Simulation summary

theta-Al2O3, O-site F (FO), charge 0, spin 1/2, on the O site with 3 Al at a mean 1.79 Å, about Cs symmetry, nucleus: Al with 1 F at 1.81 Å and 5 O at 1.82 to 2.00 Å, 3.51 Å from the atom with the most spin
functional: DD-PBE0 on HSE06 geometries
remark: this charge is never the stable one; the isotropic part lacks core polarization
a_iso(²⁷Al): 36.5 MHz
b(²⁷Al) = (A∥ − A_iso)/2: 2.30 MHz